Simulation summary

Compound & Symmetry & Functional & Result \\
\hline
UI2Br2 & C2/c & r2SCAN+rVV10 & magnetic polarization J 0.12 T \\
As₃Ba₆S & P2₁/c & r2SCAN+rVV10 & magnetic polarization J 0.029 T; spin polarization P at the Fermi energy 89 % \\